Within PBE0-D3(BJ)//ωB97X-D3(BJ), the gas-phase ion-pair formation e⁻ + Fe(CO)3(N2) → Fe(CO)3⁻ + N2⁺ + e⁻ (remark: not checked against measurements; a ground state's spin is unsure) is found to have a thermochemical onset at 0 K of 14.83 eV.

dissociative electron attachment to gas-phase SiCl3(OH) yielding Cl⁻ and SiCl2(OH) was studied in CCSD(T)//ωB97X-D3(BJ) (remark: not checked against measurements), where its thermochemical onset at 0 K equals 1.29 eV.

the gas-phase dissociative ionization e⁻ + SiCl3(OSiMe3) → SiCl3⁺ + OSiMe3 + 2 e⁻ was studied in B2GP-PLYP-D3(BJ)//ωB97X-D3(BJ) (remark: not checked against measurements), where its thermochemical onset at 0 K equals 13.77 eV.

the gas-phase dissociative ionization e⁻ + SiFCl2I → SiFCl2⁺ + I + 2 e⁻ was studied in B2GP-PLYP-D3(BJ)//ωB97X-D3(BJ) (remark: not checked against measurements), where its thermochemical onset at 0 K equals 11.30 eV.

the gas-phase ion-pair formation e⁻ + GaMe(OMe) → GaMe⁺ + OCH3⁻ + e⁻ was studied in B2GP-PLYP-D3(BJ)//ωB97X-D3(BJ) (remark: not checked against measurements), where its thermochemical onset at 0 K equals 8.64 eV.

the gas-phase dissociative electron attachment e⁻ + GaH(OtBu) → GaH⁻ + OtBu was studied in PBE0-D3(BJ)//ωB97X-D3(BJ) (remark: not checked against measurements), where its thermochemical onset at 0 K equals 2.17 eV.

Within PBE0-D3(BJ)//ωB97X-D3(BJ), dissociative electron attachment to gas-phase NbCl5(NH3) yielding Cl⁻ and NbCl4(NH3) (remark: not checked against measurements) is found to have a thermochemical onset at 0 K of -0.56 eV.

Within r2SCAN-D4//ωB97X-D3(BJ), the gas-phase dissociative ionization e⁻ + BMe(OMe) → B(OMe)⁺ + CH3 + 2 e⁻ (remark: not checked against measurements) is found to have a thermochemical onset at 0 K of 11.24 eV.

Within r2SCAN-D4//ωB97X-D3(BJ), the gas-phase ion-pair formation e⁻ + Ga(Me-amd) → Ga⁺ + Me-amd⁻ + e⁻ (Me-amd: N,N'-dimethylacetamidinato) (remark: not checked against measurements) is found to have a thermochemical onset at 0 K of 8.13 eV.

dissociative electron capture by gaseous InF2Br to give InFBr⁻ and atomic fluorine was studied in B2GP-PLYP-D3(BJ)//ωB97X-D3(BJ) (remark: not checked against measurements), where its thermochemical onset at 0 K equals 1.07 eV.

fragmentation of a free Si(NH3) molecule into NH3⁺ + Si⁻ by inelastic electron scattering was studied in B2GP-PLYP-D3(BJ)//ωB97X-D3(BJ) (remark: not checked against measurements), where its thermochemical onset at 0 K equals 9.71 eV.

Within ωB97M-V//ωB97X-D3(BJ), ion-pair production in the gas phase (e + Ge(GeH3)Cl3 → Ge(GeH3)Cl2⁺ + Cl⁻ + e) (remark: not checked against measurements) is found to have a thermochemical onset at 0 K of 7.71 eV.